Calculated properties

At the r2SCAN level, silver sodium nitrite (space group Fdd2) shows a largest longitudinal component of the piezoelectric stress tensor in any direction of 0.06 C m⁻², an absolute hydrostatic piezoelectric constant dh of 1.8 pC/N, a maximum thickness-mode electromechanical coupling coefficient k_t² of 0.3 %, a largest thin-film piezoelectric coefficient e31,f of 0.22 C m⁻² and a maximum energy harvesting figure of merit of 0.71 GPa.
At the r2SCAN+rVV10 level, As₂CuSb (space group I-42d) (remark: may be too low, without LO-TO splitting) shows a maximum phonon frequency of 239 1/cm.
At the r2SCAN + spin-orbit coupling level, α-FeP4 (space group P21/c) (remark: The undoped crystal's own electrons and holes change the coefficient by 10 μV/K or more up to 10¹⁸ per cm³ at 900 K, and the second set's often at heavier doping and lower temperature too. Those values hang on the gap, and on giving electrons and holes the same relaxation time. r2SCAN usually makes a gap too narrow) shows a Seebeck coefficient S (undoped, DOS scattering, 600 K) of -492 μV K⁻¹ and a Seebeck coefficient S (undoped, DOS scattering, 900 K) of -305 μV K⁻¹.
According to r2SCAN, LiSrGaN2 (space group C2/m) has a vibrational frequency with the highest IR intensity of 341 1/cm, an IIR of the strongest band of 441 km/mol, a sum of IR intensities of 4375 km/mol and an ωLO,max of 737 1/cm.
At the r2SCAN level, ZnAlON (space group Pca21) (remark: signs depend on the cell's orientation) shows an e15 coefficient of 0.66 C m⁻², an e24 coefficient of 0.24 C m⁻², an e31 coefficient of 0.34 C m⁻², an e32 coefficient of -0.10 C m⁻² and an e33 coefficient of -0.81 C m⁻².
According to r2SCAN, La₂MnO₂Se₂ (space group Cmc2₁) (remark: without LO-TO splitting) has a top zone-centre optical mode of 544 1/cm.
At the r2SCAN+rVV10 level, GeSbSe (space group Pnna) (at 600 K) shows a wavenumber below which modes carry 50% of the heat in a polycrystal with 100 nm grains of 30 1/cm and a wavenumber below which modes carry 90% of the heat in a polycrystal with 100 nm grains of 96 1/cm.
At the r2SCAN level, AlGeRe (space group I4mm) shows a Re RMS displacement per axis at 298 K of 0.047 Å, an Al RMS displacement per axis at 298 K of 0.063 Å and a Ge RMS displacement per axis at 298 K of 0.058 Å.
According to r2SCAN+rVV10, Sr2As (space group I4/mmm) has a Sr RMS displacement per axis at 0 K of 0.049 Å and an As RMS displacement per axis at 0 K of 0.048 Å.
At the r2SCAN+rVV10 level, As₄Sn₃ (space group P-43m) shows a ΔEf of -0.07 eV per atom.
At the r2SCAN+rVV10 level, hexagonal lanthanum(III) chloride (absolute temperature 600 K) shows a median free path of the heat carriers of 8.8 nm, a thermal-conductivity-weighted median phonon group velocity of 2.1 km s⁻¹ and a median τph (heat carriers) of 3.4 ps.
According to HSE06, holes in thulium vanadate (space group I4₁/amd) has a Seebeck coefficient at 600 K and a carrier concentration of 1e+18 cm⁻³ of 808 μV K⁻¹, a Seebeck coefficient at 600 K and a carrier concentration of 1e+19 cm⁻³ of 610 μV K⁻¹, a Seebeck coefficient at 600 K and a carrier concentration of 1e+20 cm⁻³ of 412 μV K⁻¹ and a Seebeck coefficient at 600 K and a carrier concentration of 1e+21 cm⁻³ of 225 μV K⁻¹.
At the r2SCAN level, CdPr (space group Pm-3m) shows a mean onsite force constant of the praseodymium atoms of 65 N/m and a mean onsite force constant of the cadmium atoms of 42 N/m.
At the r2SCAN and r2SCAN+rVV10 level, Ca₄STe₃ (space group P2/c) shows a high-frequency relative permittivity of 5.68, a lattice contribution to the permittivity ε_latt of 6.47, a refractive index of 2.38, a birefringence of 0.006, a R (below Eg) of 0.167 and an electronic polarizability volume of 34.5 Å³ per formula unit.
According to r2SCAN + spin-orbit coupling, MgHg2Te3 (space group Cmc21) (remark: The undoped crystal's own electrons and holes change the coefficient by 10 μV/K or more up to 10¹⁸ per cm³ at 600 K and up to 10¹⁹ at 900 K, and the second set's often at heavier doping and lower temperature too. Those values, of which some even have their sign reversed, hang on the gap, and on giving electrons and holes the same relaxation time. r2SCAN usually makes a gap too narrow. HSE06 gives these bands a gap of 0.83 eV) has an intrinsic Seebeck coefficient along the a axis at room temperature of -657 μV K⁻¹, an intrinsic Seebeck coefficient along the a axis at 600 K of -346 μV K⁻¹, an intrinsic Seebeck coefficient along the a axis at 900 K of -230 μV K⁻¹, a b-axis Seebeck coefficient αb (undoped, T = 300 K) of -650 μV K⁻¹, a b-axis Seebeck coefficient αb (undoped, T = 600 K) of -345 μV K⁻¹ and a b-axis Seebeck coefficient αb (undoped, T = 900 K) of -229 μV K⁻¹.
At the r2SCAN level, MnP-type rhodium monoarsenide shows a ΔSC of 0.083 meV, a London penetration depth λL of 75 nm, a coherence length in the superconducting state of 660 nm, a Sommerfeld constant γ including the electron-phonon factor (1 + λ) of 2.9 mJ/(K² mol of formula units), a density of states at the Fermi level for both spins of 0.42 per eV per atom and an intraband plasma frequency Ωp of 3.2 eV.
At the r2SCAN level, lithium copper pyrophosphate (space group C2/c) shows a NN P–O separation of 1.49 Å, a NN Li–O separation of 1.89 Å and a NN Cu–O separation of 1.93 Å.
According to r2SCAN+rVV10, AlInMgTe₄ (space group I-4) (absolute temperature 600 K) has a κ_lat of 1.6 W m⁻¹ K⁻¹, a κL (isotopically pure) of 1.6 W m⁻¹ K⁻¹, a κL at 100 nm grain size of 1.2 W m⁻¹ K⁻¹, a phononic thermal diffusivity of 1.3 mm²/s, a CV of 1.22 MJ/(m³ K) and an anharmonic linewidth/frequency (heat-capacity-weighted, %) of 2.6.
At the r2SCAN level, TmP5 (space group P21/m) shows a Tm phonon band center of 102 1/cm and a P phonon band center of 306 1/cm.
According to r2SCAN, Ge₃O₈Si (space group P3₂21) has a Ge RMS displacement per axis at 0 K of 0.037 Å, a Si RMS displacement per axis at 0 K of 0.043 Å and an O RMS displacement per axis at 0 K of 0.061 Å.
At the HSE06 + spin-orbit coupling level, holes in CFO₃RbSr (space group P-6m2) shows a maximum PF/τ at room temperature of 11 ×10¹⁰ W/(m K² s), a maximum PF/τ at 600 K of 20 ×10¹⁰ W/(m K² s) and a maximum PF/τ at 900 K of 25 ×10¹⁰ W/(m K² s).
At the r2SCAN level, Rb₂Zn(H₂P₂O₇)₂·2H₂O (space group P-1) shows a high-frequency relative permittivity of 2.32, a lattice contribution to the permittivity ε_latt of 3.28, a refractive index of 1.52, a birefringence of 0.034, a R (below Eg) of 0.043 and an electronic polarizability volume of 26.9 Å³ per formula unit.
At the HSE06 level, B₆CdHfO₁₈Sr₆ (space group R-3) shows a high-frequency relative permittivity of 3.01, a refractive index of 1.74, a birefringence of 0.033, a R (below Eg) of 0.072 and an electronic polarizability volume of 38.6 Å³ per formula unit.
According to HSE06 + spin-orbit coupling, electrons in sodium trithiophosphate (space group Cmc2₁) has a Seebeck coefficient at 600 K and a carrier concentration of 1e+18 cm⁻³ of -532 μV K⁻¹, a Seebeck coefficient at 600 K and a carrier concentration of 1e+19 cm⁻³ of -336 μV K⁻¹, a Seebeck coefficient at 600 K and a carrier concentration of 1e+20 cm⁻³ of -162 μV K⁻¹ and a Seebeck coefficient at 600 K and a carrier concentration of 1e+21 cm⁻³ of -75 μV K⁻¹.
According to r2SCAN+rVV10, VO(S2O7)(SO4) (space group P-1) has a vibrational Helmholtz free energy at 50 K of 93 meV atom⁻¹, a vibrational Helmholtz free energy at 100 K of 91 meV atom⁻¹, a vibrational Helmholtz free energy at 200 K of 82 meV atom⁻¹, a vibrational Helmholtz free energy at 298 K of 67 meV atom⁻¹, a vibrational Helmholtz free energy at 600 K of -12 meV atom⁻¹ and a vibrational Helmholtz free energy at 1000 K of -166 meV atom⁻¹.
At the r2SCAN+rVV10 level, K2NiF4-type Cs2CdCl4 (space group I4/mmm) shows a NN Cd–Cl separation of 2.60 Å and a NN Cs–Cl separation of 3.43 Å.
According to r2SCAN + spin-orbit coupling, rock-salt scandium bismuthide (space group Fm-3m) (remark: The undoped crystal's own electrons and holes change the coefficient by 10 μV/K or more up to 10²¹ per cm³ at 300 K, up to 10²¹ at 600 K and up to 10²¹ at 900 K, and the second set's often at heavier doping and lower temperature too. Those values, of which some even have their sign reversed, hang on the overlap, and on giving electrons and holes the same relaxation time. r2SCAN can close a real gap. HSE06 gives these bands no gap) has an intrinsic σ/τ at room temperature of 140 ×10¹⁸ per Ω m s, an intrinsic σ/τ at 600 K of 140 ×10¹⁸ per Ω m s and an intrinsic σ/τ at 900 K of 140 ×10¹⁸ per Ω m s.
According to r2SCAN, Mg3MoO6 (space group R3) has an elastic constant C15 of -5.4 GPa.
According to r2SCAN, BeS₄Zn₃ (space group P-43m) (remark: signs depend on the cell's orientation) has an electronic part of the linear electro-optic coefficient r41 of -0.99 pm/V.
According to r2SCAN + spin-orbit coupling, holes in CuGa₅S₈ (space group P-42m) has a Seebeck coefficient at 600 K and a carrier concentration of 1e+18 cm⁻³ of 755 μV K⁻¹, a Seebeck coefficient at 600 K and a carrier concentration of 1e+19 cm⁻³ of 556 μV K⁻¹, a Seebeck coefficient at 600 K and a carrier concentration of 1e+20 cm⁻³ of 358 μV K⁻¹ and a Seebeck coefficient at 600 K and a carrier concentration of 1e+21 cm⁻³ of 162 μV K⁻¹.
At the r2SCAN level, spinel magnesium indium oxide (space group Fd-3m) shows a static dielectric constant κ of 8.9.
At the r2SCAN + spin-orbit coupling level, electrons in GaLaMg (space group P-62m) (remark: The undoped crystal's own electrons and holes change the coefficient by 10 μV/K or more up to 10²¹ per cm³ at 300 K, up to 10²¹ at 600 K and up to 10²¹ at 900 K, and the second set's often at heavier doping and lower temperature too. Those values hang on the overlap, and on giving electrons and holes the same relaxation time. r2SCAN can close a real gap. HSE06 gives these bands no gap) shows a Seebeck coefficient at room temperature and a carrier concentration of 1e+18 cm⁻³ of -25 μV K⁻¹, a Seebeck coefficient at room temperature and a carrier concentration of 1e+19 cm⁻³ of -26 μV K⁻¹, a Seebeck coefficient at room temperature and a carrier concentration of 1e+20 cm⁻³ of -34 μV K⁻¹ and a Seebeck coefficient at room temperature and a carrier concentration of 1e+21 cm⁻³ of -45 μV K⁻¹.